Within r2SCAN, Cs₂TiO(P₂O₇) (P2₁2₁2₁) is found to have an average Cs Bader charge of 0.91 e, an average Ti Bader charge of 2.28 e, an average P Bader charge of 3.87 e and an average O Bader charge of -1.48 e. Cs₂TlGaCl₆ (Fm3̄m) was studied in r2SCAN+rVV10, where its nearest-neighbour Ga–Cl distance equals 2.37 angstrom, its nearest-neighbour Tl–Cl distance equals 2.98 angstrom and its nearest-neighbour Cs–Cl distance equals 3.80 angstrom. Within r2SCAN, Sc₂NiGe₂ (C2/m) is found to have an occupation n_4p per Ge atom of 3.2 and a Ge 4p-band center vs. EF (occupied states) of -3.21 eV. Hf2FeAu (P4/mmm) was studied in r2SCAN, where its magnetic moment per atom equals 0.00 μ_B/atom. Within r2SCAN, Ta₃VGe₂C₂ (P3m1) is found to have a resistivity × MFP, worst axis of 17.5 ×10⁻¹⁶ Ω m². Within r2SCAN, PdP₃O₉ (Cc) is found to have a magnetic polarization J of 0.072 T. MgCuSi (Imm2) was studied in r2SCAN, where its occupation n_3d per Cu atom equals 9.8, its Cu 3d-band center vs. EF (occupied states) equals -3.98 eV, its occupation n_3p per Si atom equals 3.7 and its Si 3p-band center vs. EF (occupied states) equals -3.89 eV. Within r2SCAN, CaV₂B₆ (Immm) is found to have a bulk modulus B0 of 208 GPa. Within r2SCAN+rVV10, CsPb₂F₅ (I4/mmm) is found to have an effective mass of electrons of 0.43 m₀. Na₂Y(CO₃)₂(OH) (C2/c) was studied in r2SCAN+rVV10, where its C44 equals 23.5 GPa, its C55 equals 24.7 GPa, its C66 equals 10.7 GPa, its C15 equals 7.9 GPa, its C25 equals -4.8 GPa and its C35 equals 2.6 GPa. Na₃Ba₄Mg (P4/mmm) was studied in r2SCAN, where its occupation n_5p per Ba atom equals 6.0 and its Ba 5p-band center vs. EF (occupied states) equals -14.85 eV. BaAu2InSe4 (I222) was studied in r2SCAN+rVV10 (remark: metallic, and in good metals electrons carry most of the heat), where its Pugh's ductility index (B/G) equals 2.88, its P-wave velocity VP equals 2.85 km s⁻¹, its shear-wave speed cs equals 1.39 km s⁻¹, its vm equals 1.56 km s⁻¹, its Debye temp. equals 155 K and its minimum lattice thermal conductivity equals 0.35 W/mK. Within r2SCAN, Y₂NiIr₄Ga₃ (P4̄m2) is found to have a V/N of 17.4 Å³ per atom. Within r2SCAN, La₄IrZn (F4̄3m) is found to have an occupation n_5d per La atom of 2.3, a La 5d-band center vs. EF (occupied states) of -1.58 eV, an occupation n_4f per La atom of 0.2, a La 4f-band center vs. EF (occupied states) of -1.60 eV, an occupation n_5d per Ir atom of 7.9 and an Ir 5d-band center vs. EF (occupied states) of -2.84 eV. Sm₃BiO₃ (C2/m) was studied in r2SCAN, where its valence-band separation Ev1 − Ev2 equals 0.05 eV. CeBrCl3 (C2/m) was studied in r2SCAN+rVV10, where its electron mass 3° off the c-axis equals 39 m₀ and its mn* at 3° to the bc-plane normal equals 48 m₀. Nb₃P₆TeO₂₄ (R3) was studied in HSE06, where its calculated E_gap equals 1.12 eV. Within r2SCAN, Ba3Ga3Si2 (Cmcm) is found to have a real part ε1 of the complex permittivity for 633 nm light of 5.6 and an absorptive part ε2 of the complex permittivity for 633 nm light of 14. Within r2SCAN, Ca₂Pd (Pnma) is found to have a reflectance (λ = 450 nm) of 39 %, a reflectance (λ = 550 nm) of 56 %, a reflectance (λ = 633 nm) of 67 % and a reflectance (λ = 650 nm) of 68 %. TlCeBr4 (C2/c) was studied in r2SCAN+U, where its calculated E_gap equals 2.01 eV. Within HSE06, C₁₀H₆N₆O₃ (P1̄) is found to have a calculated direct gap Eg^dir of 3.20 eV and a calculated fundamental gap including spin–orbit effects of 3.10 eV. Within r2SCAN, SrMg₃Sn₂ (C2/m) is found to have a Drude plasma frequency of 2.52 eV, a root mean square (RMS) electron velocity on the Fermi surface of 4.97 ×10⁵ m/s, a product of electrical resistivity ρ and carrier mean free path λ of 41.4 ×10⁻¹⁶ Ω m², a lowest plasma frequency ωp of 1.06 eV, a highest plasma frequency ωp in any direction of 3.18 eV and a product of resistivity and electron mean free path along the most favourable axis of 27.3 ×10⁻¹⁶ Ω m². Within r2SCAN, RbAu (Pm3̄m) is found to have a bulk modulus B0 of 16 GPa. Within HSE06, Na₃La₂PuSe₆ (C2/m) is found to have a calculated direct gap Eg^dir of 2.72 eV.